Within SevenNet-0 (machine-learned potential), a 2D sheet of PbO (in-plane ε_xx = ε_yy = -1%) is found to have a strain energy of 1.466 meV per atom and a mean in-plane 2D stress (positive = tensile) of -0.585 N/m.

NaAgCl2 [P-3m1] (-1.5% biaxial strain parallel to (0001)) was studied in PBEsol, where its strain energy equals 1.368 meV per atom and its mean in-plane stress σ_∥ (positive = tensile) equals -0.611 GPa.

quartz (SiO2) [P3221] (+1.2% biaxial strain parallel to (0001)) was studied in PBEsol, where its strain energy equals 0.448 meV per atom and its mean in-plane stress σ_∥ (positive = tensile) equals 0.853 GPa.

ordered PbHf0.5Ti0.5O3 [I4/m] (-1.5% biaxial strain parallel to (001)) was studied in PBE, where its strain energy equals 5.421 meV per atom and its mean in-plane stress σ_∥ (positive = tensile) equals -4.226 GPa.